Calculated properties

excess hydrogen atom in a-Cu60Zr40, results from individual cells averaged; r2SCAN on a learned potential's geometries (remark: a learned potential made the glass; too high, as those sites weren't relaxed in DFT); median energy of its other sites above the most stable: 0.78 eV
(101)-oriented alpha-cristobalite SiO2 with 4.9 Q3 Si-OH surface sites per nm², band of the Hf-Cl stretch of Cl bonded to Hf (one mode per cell) at the reacting site after the step O-HfCl3* + H2 → O-HfHCl2* + HCl (earlier: HfCl4 binds at O-H and loses Cl as HCl), lateral cell size 1.6 nm²; PBEsol (remark: such values missed their lab check in r2SCAN+rVV10; the product may have lower forms); harmonic wavenumber: 382 cm-1